crystal & case & functional & remark & energy of the non-flat (heaped or upright) geometry referenced to the flat-lying geometry [eV] \\
\hline
cluster of 2 In atoms on a single layer of 1T-HfS₂ & adsorption only, no surface reaction & r2SCAN+rVV10 & this method missed its lab check & 1.30 \\
a 4-atom Nb cluster on Cu(100) & unreacted with the surface & PBEsol & the same calculation in r2SCAN+rVV10 missed its lab check & 1.85 \\
a 4-atom Fe cluster on α-cristobalite SiO2(101) with 4.9 F per nm² & unreacted with the surface & PBEsol & the same calculation in r2SCAN+rVV10 missed its lab check; rests on an intact structure that is metastable against reacting with the surface & -1.65 \\
5-atom Zn cluster on clean Ge(100), p(2×2) asymmetric-dimer reconstruction & adsorption only, no surface reaction & PBEsol & the same calculation in r2SCAN+rVV10 missed its lab check & 1.22 \\
Zn_4 cluster on the clean TiC(100) surface & adsorption only, no surface reaction & PBEsol & the same calculation in r2SCAN+rVV10 missed its lab check & 0.65 \\
a 6-atom W cluster on bare rutile TiO2(110) & unreacted with the surface & PBEsol & the same calculation in r2SCAN+rVV10 missed its lab check; the program warned about an electronic state; depends on the slab's thickness; the flat form isn't level & -2.29 \\
cluster of 4 Ti atoms on Ag(111) & adsorption only, no surface reaction & r2SCAN+rVV10 & this method missed its lab check & 0.36 \\
cluster of 6 In atoms on Ir(111) & adsorption only, no surface reaction & PBEsol & the same calculation in r2SCAN+rVV10 missed its lab check; a larger cell may hold a lower, longer shape & 1.04 \\
Zn_6 cluster on the clean ZrN(100) surface & adsorption only, no surface reaction & RPBE & the same calculation in r2SCAN+rVV10 missed its lab check; a larger cell may hold a lower, longer shape; the program warned about an electronic state; the flat form isn't level & 0.09 \\
cluster of 5 palladium atoms on a bare (101̄0)-oriented wurtzite ZnO substrate & adsorption only, no surface reaction & rev-vdW-DF2 & the same calculation in r2SCAN+rVV10 missed its lab check; the flat form isn't level & -0.04 \\
2-atom Pd cluster on clean Si(100), p(2×2) asymmetric-dimer reconstruction & adsorption only, no surface reaction & PBEsol & the same calculation in r2SCAN+rVV10 missed its lab check; an atom lies within the surface & 0.82 \\
cluster of 4 Ag atoms on Rh(111) & adsorption only, no surface reaction & RPBE & the same calculation in r2SCAN+rVV10 missed its lab check & 0.51 \\
Au_3 cluster on the clean RuO₂(110) surface & adsorption only, no surface reaction & r2SCAN+rVV10 & this method missed its lab check; the slab's magnetism may be an artefact & -0.10 \\
a 6-atom Nb cluster on bare MgO(100) & unreacted with the surface & HSE06+D3(BJ)//r2SCAN+rVV10 & the same calculation in r2SCAN+rVV10 missed its lab check & -0.88 \\